Calculations on interstitial W in 4H-SiC (P63mc) (4H polytype, charge +1, spin 1/2, about C3v symmetry, nucleus: C with 4 Si at 1.82 to 2.05 Å and 1 W at 2.19 Å, 2.19 Å from the atom with the most spin, mean of 3 alike) with DD-PBE0 on HSE06 geometries yield a ¹³C isotropic hyperfine parameter a_iso of -0.19 MHz, a dipolar ¹³C hyperfine coupling constant T (A∥ = a_iso + 2T) of 5.49 MHz and a site spin magnetisation (Voronoi-cell integration) of 0.067 electrons.